First-principles data

Formula	Symmetry	System	Theory	Remark	Density of states within about 0.4 eV of the Fermi level [states/eV per atom]
Nb2W2S5Se3	P3m1	neutral S-on-W antisite (next to 3 S and 3 Se), 36-atom cell	LDA	doubtful	0.470
fcc Ir	Fm-3m	-	LDA	-	0.943
VTiSi₂	Cmmm, No. 65	-	optB88-vdW	-	0.714
Si₆GeCSn₄	Pm, No. 6	Al substitutional on Si (Al_Si) (site 2 of 6), dopant: Al, 8.33%	r2SCAN	doubtful	0.148